Calculated properties

Task: estimate the r2SCAN with HSE06 band edges result for O-site B in cuprite (Cu2O) (atoms exchanged with reservoirs of the pure elements) (remark: not checked against measurements).
Answer: formation energy with Fermi level in mid gap 3.22 eV and most stable charge with Fermi level in mid gap 0.00 e

Q: What does r2SCAN meta-GGA give for an In atom (bonded to 5 O; 3.81 Å from the defect) at an O vacancy (charge +2; the missing O was bonded to 3 In and 1 Ga; nearest metals In at 2.4 Å, In at 2.6 Å, Ga at 2.7 Å, In at 3.0 Å and Zn at 3.6 Å) in InGaZnO4 (amorphous, low density, 4.75 g/cm³) (remark: not checked against measurements; a learned potential made the glass; the structure isn't a minimum in HSE06; includes a lasting rearrangement of the glass; without the cell's charged background, about 0.2 eV higher per unit of positive charge; with the core hole its sign may differ)?
A: The initial-state In 1s binding-energy shift (relative to its element's mean in the defect-free film) is 0.38 eV and the initial-state In 1s binding-energy shift (relative to the same atom without the defect) is 0.37 eV.